Calculated properties

## borosilicate glass with an atomic ratio B:Si = 4:15 (modeled as Si30B8O72), reaction Si-O + HF → Si-F + H-O of one molecule with one Si-O bond, single 1.62 Å bond picked for low TS energy, attacked Si 4-fold coordinated by O, leaving O 2-fold coordinated by Si, bond angle at that O 130°
r²SCAN+rVV10 results
remark: the glass is a bond-switching model
ZPE(pre-reaction complex) − ZPE(free molecule) − ZPE(empty glass): 0.08 eV

## vitreous TiO2, reaction Ti-O + HF → Ti-F + H-O of one molecule with one Ti-O bond, one site picked for a low-lying product, d(Ti–O) = 1.79 Å, ∠Ti–O–Ti = 138°, attacked Ti bound to 5 O, leaving O to 2 Ti
r²SCAN+rVV10 results
remark: a learned potential made the glass; other bonds change too
ZPE(pre-reaction complex) − ZPE(free molecule) − ZPE(empty glass): 0.07 eV

## a-SiC:H with 42 at.% H (modeled as Si40C44H60), reaction Si-C + H2 → Si-H + H-C of one molecule with one Si-C bond, for cleavage of one typical Si–C bond of length 1.89 Å, Si center bound to 4 C, departing C bound to 2 H and 2 Si, angles at C of 105°, 107° and 115° to the bond
r²SCAN+rVV10 results
remark: the glass is a bond-switching model
ZPE(pre-reaction complex) − ZPE(free molecule) − ZPE(empty glass): 0.08 eV
zero-point contribution to the energy of reaction (referenced to the isolated molecule and pristine glass): 0.27 eV

## a-SiCN:H with 39 at.% H (modeled as Si36N22C28H54), reaction Si-CH3 + HBr → Si-Br + CH4 of one molecule with one Si-CH3 bond, scission of a representative 1.86 Å bond, with 2 N and 2 C around the attacked silicon and 3 H and 1 Si around the leaving carbon, whose other bonds lie 110°, 110° and 113° from it
r²SCAN+rVV10 results
remark: the glass is a bond-switching model
ZPE(pre-reaction complex) − ZPE(free molecule) − ZPE(empty glass): 0.05 eV
ZPE correction to the reaction energy (relative to the free gas and the empty glass, by-product removed to the gas phase): 0.09 eV